DFT results

compound; space group; system; method; remark; result
the Al vacancy on Al/Cu-terminated D513 Cu2Al3(11-20); -; ideal cut; PBEsol; "not checked against measurements; this ideal face wouldn't be stable in equilibrium"; E_f,eff (300 °C, stoichiometric bulk reference) 0.85 eV
ScSi; Cmcm; interstitial Sc; RPBE; not checked against measurements; effective energy of formation of the defect at 300 °C, stoichiometric crystal 5.58 eV
Al3Zr; Pm-3m; Al-Zr divacancy; PBEsol; the same calculation in r2SCAN missed its lab check on diffusion in compounds; effective energy of formation of the defect at 300 °C, stoichiometric crystal 1.50 eV
yttrium monosilicide; Cmcm, No. 63; yttrium–silicon divacancy; PBEsol; the same calculation in r2SCAN missed its lab check on diffusion in compounds; effective energy of formation of the defect at 300 °C, stoichiometric crystal 3.79 eV
the Ru vacancy on Al/Ru-terminated Os2Al3-type Ru2Al3(112); -; ideal cut, lowest-energy termination; r2SCAN; "not checked against measurements; uses lower magnetic states in which it wasn't relaxed; this ideal face wouldn't be stable in equilibrium"; E_f,eff (300 °C, stoichiometric bulk reference) -0.13 eV
Cu surface vacancy on C2/m CuAl(100) with Al/Cu termination; -; ideally cut slab, termination of lowest surface energy, bulk cell with β = 125°; PBEsol; "not checked against measurements; this ideal face wouldn't be stable in equilibrium"; E_f,eff (300 °C, stoichiometric bulk reference) -0.12 eV
W5Si3; I4/mcm; W on Si's site paired with one Si vacancy; r2SCAN; this method missed its lab check on diffusion in compounds; effective energy of formation of the defect at 300 °C, stoichiometric crystal 1.24 eV
the Pt adatom on Pt-terminated I4/mmm Pt2Si(101); -; ideal cut, lowest-energy termination; RPBE; "not checked against measurements; this ideal face wouldn't be stable in equilibrium"; E_f,eff (300 °C, stoichiometric bulk reference) 1.16 eV
Al adatom on Al/Ni-terminated D513 Ni2Al3(01-11); -; ideal surface with the energetically preferred termination; r2SCAN; "not checked against measurements; this ideal face wouldn't be stable in equilibrium"; E_f,eff (300 °C, stoichiometric bulk reference) 0.27 eV
the Si vacancy on Si-terminated A15 Mo3Si(111); -; ideal cut, lowest-energy termination; RPBE; "not checked against measurements; this ideal face wouldn't be stable in equilibrium"; E_f,eff (300 °C, stoichiometric bulk reference) 1.27 eV
Al atom adsorbed on Al-terminated D022-Al₃Ta(001); -; ideal surface with the energetically preferred termination; PBEsol; "not checked against measurements; this ideal face wouldn't be stable in equilibrium"; E_f,eff (300 °C, stoichiometric bulk reference) 0.10 eV
V_Ti on the Si/Ti-terminated (010) surface of FeB-type TiSi; -; ideal, unreconstructed surface; PBEsol; "not checked against measurements; this ideal face wouldn't be stable in equilibrium"; E_f,eff (300 °C, stoichiometric bulk reference) 0.55 eV